First-principles data

With HSE06//r2SCAN+rVV10, we obtain for AlN(0001) having three Al–NH2 and one Al–NH3 per four top-layer Al atoms, with 6.0 Al–NH2 per nm² then converted to Al–Br (1.00 nm² surface cell) (remark: a rebuilt layer, which a real surface needn't reach; the polar slab has an unscreened field) a highest occupied level of the slab's upper half (relative to vacuum) of -6.69 eV.
Calculations on bixbyite-type In2O3(111) with 6.8 HCl per nm² adsorbed on the clean surface (1.78 nm² surface cell) with r2SCAN+rVV10 (remark: a rebuilt layer, which a real surface needn't reach) yield a highest occupied level of the slab's upper half (relative to vacuum) of -8.13 eV and a lowest unoccupied level of the slab's upper half (relative to vacuum) of -5.02 eV.